Calculated properties

Cu$_{2}$GeSeTe$_{2}$ [Imm2, no. 44]
functional: PBEsol
cell volume per atom: 24.5 Å3/atom

Li14Mn2O9 [P-3]
functional: r2SCAN
cell volume per atom: 9.3 Å3/atom

YSc$_{3}$Pd$_{8}$Cu$_{4}$ [Immm, no. 71]
functional: PBEsol
cell volume per atom: 15.3 Å3/atom

CsK$_{3}$Te$_{2}$Cl$_{8}$I$_{4}$ [P$\bar{4}$m2, no. 115]
functional: PBEsol
cell volume per atom: 34.1 Å3/atom

In$_{4}$Al$_{4}$AsP$_{5}$Sb$_{2}$ [P1, no. 1]
functional: r2SCAN
cell volume per atom: 25.2 Å3/atom

In$_{2}$TeS$_{4}$ [I4/m, no. 87]
functional: PET-OMat-S (machine-learned potential)
cell volume per atom: 28.2 Å3/atom

Sc2Co2GeSi [P4mm]
functional: r2SCAN
cell volume per atom: 15.4 Å3/atom

BaInP [P4/nmm]
functional: PBEsol
cell volume per atom: 31.7 Å3/atom

TiRuFeGe [F$\bar{4}$3m, no. 216]
functional: PBEsol
cell volume per atom: 12.7 Å3/atom

Ba$_{3}$Au$_{2}$In$_{7}$ [R$\bar{3}$m, no. 166]
functional: PBEsol
cell volume per atom: 27.2 Å3/atom

MgScAg$_{10}$ [Imm2, no. 44]
functional: r2SCAN
cell volume per atom: 17.7 Å3/atom

Ir4MgCd2Si [Amm2]
functional: HSE12s
cell volume per atom: 14.9 Å3/atom

MgPb$_{2}$SnSe$_{4}$ [Cmmm, no. 65]
functional: PBEsol
cell volume per atom: 26.1 Å3/atom

Ag$_{2}$Cu$_{3}$ [P4/nmm, no. 129]
functional: PET-OMAD-S (machine-learned potential)
cell volume per atom: 13.5 Å3/atom

K2AuI3Br2 [P-1]
functional: r2SCAN
cell volume per atom: 38.7 Å3/atom

Ti$_{6}$Co$_{5}$Ir [Immm, no. 71]
functional: PET-OMat-S (machine-learned potential)
cell volume per atom: 13.7 Å3/atom

MnCo2Pd3Ni9 [Cm]
functional: PBEsol
cell volume per atom: 11.5 Å3/atom

Hf8Ru2CoRh [I4/mmm]
functional: MACE-MPA-0 (machine-learned potential)
cell volume per atom: 18.5 Å3/atom

Y$_{2}$TaNbN$_{4}$O$_{2}$ [Pm, no. 6]
functional: PBEsol
cell volume per atom: 12.8 Å3/atom

Fe$_{2}$BiSb$_{3}$F$_{16}$ [Cm, no. 8]
functional: HSE06
cell volume per atom: 15.4 Å3/atom

Sr$_{2}$MnReSi$_{2}$ [P$\bar{4}$m2, no. 115]
functional: r2SCAN
cell volume per atom: 25.2 Å3/atom

MgYPd [P$\bar{6}$2m, no. 189]
functional: r2SCAN+D3(BJ)-ATM
cell volume per atom: 21.4 Å3/atom

IrPtSn4 [P4/mmm]
functional: PBEsol
cell volume per atom: 21.7 Å3/atom

InAlAsSb [P3m1, no. 156]
functional: PBEsol
cell volume per atom: 28.7 Å3/atom